DFT results

compound; case; theory; remark; result
sapphire (Al2O3); Zn_Al-H_i pair, net spin 0 μB at charge 0 and 1 μB at charge -1, in a metastable form at charge 0; HISS; "one charge is never the lowest (negative U); such values missed their lab check"; "vertical absorption energy for exciting an electron from the defect at charge -1 to the conduction band 6.92 eV; vertical transition energy for radiative hole capture, initial charge state -1 2.53 eV"
gas-phase dissociative ionization e⁻ + Te(OH)(OtBu) → Te(OH) + OtBu⁺ (rearranged) + 2 e⁻; -; PBE0-D3(BJ)//ωB97X-D3(BJ); not checked against measurements; thermochemical threshold at 0 K 8.25 eV